Computed values

Q: What does r²SCAN+SOC give for AuIrTi4 (P4/mmm, tetragonal) (remark: doubtful: the average over energy may be far from the value at the Fermi level itself, and can even change the other way)?
A: The DOS near EF (about ±0.2 eV) is 0.454 states/eV per atom.

Q: What does hybrid DFT (HSE06) give for AuGeSb (P3m1) (on the lattice of AuGeAs)?
A: The DOS near EF (about ±0.2 eV) is 0.324 states/eV per atom and the Fermi-surface average of vF is 13.52 10⁵ m/s.

Q: What does WC give for AlCu2Ca (P63/mmc, hexagonal) (constrained to the BaCu2Al lattice)?
A: The DOS near EF (about ±0.2 eV) is 0.465 states/eV per atom.

Task: estimate the hybrid DFT (HSE06) result for Al3PdZr3Ge2 (P-62m, hexagonal).
Answer: DOS near EF (about ±0.2 eV) 0.510 states/eV per atom

Task: estimate the hybrid DFT (HSE06) result for LaAl2Ca (Fm-3m, cubic).
Answer: DOS near EF (about ±0.2 eV) 0.539 states/eV per atom and Fermi-surface average of vF 6.355 10⁵ m/s

Task: estimate the DFT (r2SCAN) result for InRuSc2 (P4/mmm, tetragonal).
Answer: DOS near EF (about ±0.2 eV) 0.316 states/eV per atom, Fermi-surface average of vF 6.280 10⁵ m/s, free-carrier plasma energy averaged over all directions 4.342 eV, intraband plasma energy for polarisation parallel to the basal plane 3.763 eV, unscreened plasma frequency along c 5.315 eV and ρ × λ (directional average) 17.88 10⁻¹⁶ Ω m²

Q: What does vdW-DF3-opt2 give for InCuNi2 (P4/mmm, tetragonal)?
A: The DOS near EF (about ±0.2 eV) is 0.349 states/eV per atom, the Fermi-surface average of vF is 4.376 10⁵ m/s, the shear modulus (VRH average) is 66.71 GPa, the Young's modulus E in the Hill approximation is 175.2 GPa, the elastic stiffness constant C11 is 218.6 GPa and the elastic stiffness constant C12 is 116.8 GPa.

Task: estimate the DFT (PBEsol) result for delta′-niobium nitride ((11-20)-plane biaxial strain: +0.5%).
Answer: DOS near EF (about ±0.2 eV) 0.207 states/eV per atom, Fermi-surface average of vF 4.604 10⁵ m/s, strain energy Es 1.108 meV/atom and mean in-plane stress (negative in compression) 3.419 GPa